| crystal | space group | system | theory | remark | result |
|---|---|---|---|---|---|
| PtO | P42/m | - | OFR2 | - | density of states within about 0.4 eV of the Fermi energy 0.364 states/eV per atom |
| W7Nb | P4/mmm | under an applied pressure of 12 GPa | HSE06 | - | calculated electronic band gap 0.00 eV |
| Ni12Co3Fe | P4/mmm | - | PBEsol | - | density of states within about 0.4 eV of the Fermi energy 1.279 states/eV per atom; spin polarization near E_F -70.47 %; largest single-site spin moment (m_max) 2.785 μ_B |
| Sb4S3 | R-3m | -1.5% biaxial strain in the (0001) plane, other dimensions held | MS-B86bl | - | density of states within about 0.4 eV of the Fermi energy 0.126 states/eV per atom |
| Al2GaInCu4S8 | Amm2 | -1% uniaxial strain parallel to [100] | mBEEF | - | calculated direct band gap 1.217 eV |
| CuCo2VZr2 | P1 | - | r²SCAN+rVV10 | - | formation energy from the elements -0.15 eV atom⁻¹ |
| Nb2Li2Se3S | P3m1 | - | PBEsol | without LO-TO splitting | highest phonon wavenumber at q = 0 (without LO–TO splitting) 425 1/cm |
| AuCl3 | P2_1/c | - | r²SCAN+D3(BJ) | doubtful | hole conductivity effective mass (directional harmonic mean) 2.192 m_0 |
| GdHgGa | P63/mmc | +1% uniaxial strain along [1-100] | PBEsol | - | average volume per atom 22.0 Å³ per atom |
| Ga3AlTe3Se | Cm | (001) in-plane biaxial strain of +0.5% | HSE06+D3 | - | average volume per atom 29.7 Å³ per atom |
| Mo2Ta3Nb4 | P-3m1 | under an applied pressure of 6 GPa | r2SCAN | - | a 4.599 angstrom; unit cell dimension c 8.304 angstrom; crystallographic density D_x 12.08 g/cc; average nearest-neighbor distance ⟨d_NN⟩ 2.743 angstrom; minimum distance from Nb to its nearest neighbors 2.748 angstrom; distance from Nb to its farthest first-shell neighbor 2.832 angstrom |
| MnCrW2 | Fm-3m | in the Nb2CrMn lattice | HSE06 | - | bulk modulus B_0 199 GPa |